First-principles data

amorphous-phase InGaZnO4, Zn atom (bonded to 4 O; 3.71 Å from the defect) at an O vacancy holding one H (charge +1; as H on metal; the missing O was bonded to 2 In and 2 Zn; nearest metals In at 2.0 Å, Zn at 2.2 Å, Zn at 2.2 Å, In at 2.6 Å and Zn at 3.2 Å) | LAK on r²SCAN geometries (remark: such values missed their lab check; a learned potential made the glass) | ⁶⁷Zn quadrupole coupling C_Q (eQV_zz/h): 35.7 MHz